DFT results

hexagonal ZrAuIn (space group P63mc)
functional: HSE
lowest zone-centre optic mode frequency (negative when imaginary): 66.70 cm⁻¹

AgHg2GaSe2S2 (space group Fmm2)
functional: r²SCAN
volume per atom: 25.4 A^3/atom

orthorhombic CuInSSe (space group I212121), -2.25% [001] uniaxial strain, lateral dimensions fixed
functional: r²SCAN
lowest zone-centre optic mode frequency (negative when imaginary): 59.26 cm⁻¹

hexagonal YTaB4 (space group P6/mmm), lattice parameters set to YVB4 values
functional: GGA-PBEsol
density of electronic states g(E) within roughly 0.2 eV on either side of the Fermi level: 0.137 states/eV per atom
direction-averaged ωp: 4.693 eV
ab-plane unscreened plasma frequency: 5.126 eV
ωp ∥ c: 3.675 eV
ρ0λ averaged over transport directions: 17.94 10⁻¹⁶ Ω m²
ρ0λ within the basal plane: 15.07 10⁻¹⁶ Ω m²

WPdNi4 (space group F-43m)
functional: GGA-PBEsol
lowest zone-centre optic mode frequency (negative when imaginary): 104.0 cm⁻¹
λ: 0.180
electron MFP at room temperature: 5.913 nm

Cs2HgPo2 (space group C2/m), +1.5% uniaxial strain along [001], other dimensions held
functional: GGA-PBEsol
remark: without LO-TO splitting
maximum zone-center phonon frequency (no LO-TO splitting): 171 cm⁻¹

rutile-type iridium(IV) oxide, -1% strain applied along the [100] axis
functional: PET-OMAD-S (machine-learned potential)
lowest zone-centre optic mode frequency (negative when imaginary): 161.7 cm⁻¹

Y2SiS (space group R-3m)
functional: GGA-PBEsol
volume per atom: 22.3 A^3/atom

h-boron nitride (space group P63/mmc), under +3% shear between [1-100] and [0001]
functional: GFN1-xTB (tight binding)
strain energy: 0.008 meV/atom
shear stress σs: 0.010 GPa

orthorhombic Cs2Pd2PtSe4 (space group Fmmm), (010)-plane biaxial strain: +0.75%
functional: GGA-PBEsol
volume per atom: 28.7 A^3/atom

orthorhombic LiO8 (space group F222)
functional: HSE
volume per atom: 10.6 A^3/atom

tetragonal strontium aluminum niobate (Sr2AlNbO6) (space group I4/m), -2.4% strain applied along the [110] axis
functional: DSH+SOC
calculated lowest direct band-gap energy E_dir: 5.809 eV